DFT results

compound	symmetry	system	theory	remark	result
Ba3SbO6	R-3	-	DFT (PBEsol)	-	DOS within ~0.4 eV of E_F 0.800 states/eV per atom
Ti2NbB4	Immm	Nb-site Ta (Ta_Nb), on 1 of 5 sublattice sites	SCAN	-	DOS within ~0.4 eV of E_F 0.290 states/eV per atom
Ta4Al2CN	P-3m1	neutral N monovacancy (V_N), 32 atoms/cell	hybrid DFT (HSE06)	-	DOS within ~0.4 eV of E_F 0.306 states/eV per atom
MoCu4Ni3	Pmm2	-	DFT (PBEsol)	-	DOS within ~0.4 eV of E_F 0.930 states/eV per atom; Hill-averaged shear modulus G_H 66.51 GPa; Young's modulus E in the Hill approximation 179.5 GPa; max. Γ phonon freq. (computed cell) 312.4 cm-1; VRH Poisson's ratio 0.349; polycrystalline longitudinal elastic wave velocity v_l 5.513 km/s
Ti4S6TeSe	Cm	-	HSE06+D3(BJ)	-	DOS within ~0.4 eV of E_F 0.144 states/eV per atom
Zr6Pb2O	P4/mnc	neutral O interstitial (O_i), 36 atoms/cell	r2SCAN+rVV10	-	DOS within ~0.4 eV of E_F 0.649 states/eV per atom
Sr2RhCoSi2	P-4m2	Si-site Pb (Pb_Si), 25% Pb-doped	DFT (r2SCAN)	-	DOS within ~0.4 eV of E_F 0.555 states/eV per atom
CeOsSi3	I4mm	neutral Si monovacancy (V_Si) (5-fold site), 25 atoms/cell	mBEEF	doubtful: the result may have an error that comes from the set-up or the analysis	DOS within ~0.4 eV of E_F 1.248 states/eV per atom
Zr2V3Mn	R-3m	-	mTASK	-	DOS within ~0.4 eV of E_F 0.959 states/eV per atom
Y4NiPd3Si2	Cm	-	DFT (LDA)	-	DOS within ~0.4 eV of E_F 0.667 states/eV per atom
Zr4ZnN3	P6_3/mmc	Zn-site Ni (Ni_Zn), on 1 of 6 sublattice sites	DFT (r2SCAN)	-	DOS within ~0.4 eV of E_F 0.410 states/eV per atom
Nb4Mo5	P-3m1	neutral Mo vacancy (next to 1 Mo and 7 Nb), 36-atom cell	r2SCAN+SOC	-	DOS within ~0.4 eV of E_F 0.610 states/eV per atom
ScNiZn4	Pmma	-	DFT (r2SCAN)	-	DOS within ~0.4 eV of E_F 0.459 states/eV per atom
Hf2V3Co	R-3m	-	DFT (PBEsol)	doubtful: the average over energy may be far from the value at the Fermi level itself, and can even change the other way	DOS within ~0.4 eV of E_F 1.016 states/eV per atom
La2Pd4Ga3Si	C222	neutral Ga monovacancy (V_Ga) (5-fold site), 30 atoms/cell	r2SCAN+rVV10	-	DOS within ~0.4 eV of E_F 0.511 states/eV per atom
PuH3	P-3m1	Pu-site Hf (Hf_Pu), on 1 of 12 sublattice sites	hybrid DFT (HSE06)	-	DOS within ~0.4 eV of E_F 0.040 states/eV per atom; spin polarisation near the Fermi level -0.71 %; net spin magnetisation per cell 4.879 μ_B; largest single-site spin moment (m_max) 4.131 μ_B
La4InCl5	P-1	neutral Cl interstitial, 30-atom cell	DFT (PBEsol)	-	DOS within ~0.4 eV of E_F 0.513 states/eV per atom
CrAuSe4	P2/m	neutral Se monovacancy (V_Se) (next to 2 Cr and 1 Se), 24 atoms/cell	DFT (PBEsol)	-	DOS within ~0.4 eV of E_F 0.279 states/eV per atom; net spin magnetisation per cell 0.007 μ_B; largest single-site spin moment (m_max) 2.706 μ_B
Ti6Pb2O	P-3m1	-	hybrid DFT (HSE06)	-	DOS within ~0.4 eV of E_F 0.612 states/eV per atom
LaRhP	I4_1md	P-site Cl (Cl_P), on 1 of 10 sublattice sites	r2SCAN+SOC	-	DOS within ~0.4 eV of E_F 0.511 states/eV per atom
La2ScPt3Si4	P-4m2	neutral La monovacancy (V_La), 30 atoms/cell	DFT (PBEsol)	-	DOS within ~0.4 eV of E_F 0.500 states/eV per atom
MgLa2MoO6	R-3	-	DFT (LDA)	-	DOS within ~0.4 eV of E_F 0.348 states/eV per atom; spin polarisation near the Fermi level 89.72 %; largest single-site spin moment (m_max) 1.686 μ_B
Ag4Cu3	R-3m	neutral N at an interstitial site (N_i), 28 atoms/cell	DFT (LDA)	-	DOS within ~0.4 eV of E_F 0.298 states/eV per atom
Y3PdAuAgIn3	P3	neutral Y-on-In antisite, 27-atom cell	HSE12	-	DOS within ~0.4 eV of E_F 0.366 states/eV per atom